Compound & System & Method & Bader charge of Y (mean over 2 atoms 3.3 Å from the defect's centre) [e] & Bader charge of Y (one atom 3.5 Å from the defect's centre) [e] & Bader charge of Y (mean over 3 atoms 3.6 Å from the defect's centre) [e] & Bader charge of Y (one atom 3.8 Å from the defect's centre) [e] & Bader charge of Y (one atom 4.0 Å from the defect's centre) [e] & Bader charge of O (one atom 4.0 Å from the defect's centre) [e] \\
\hline
bixbyite Y2O3 & copper at the yttrium position, net charge -2, at the Y lattice position having 6 O atoms 2.25 to 2.33 Å away & DFT-r2SCAN & 2.20 & 2.21 & 2.19 & 2.20 & 2.20 & -1.47 \\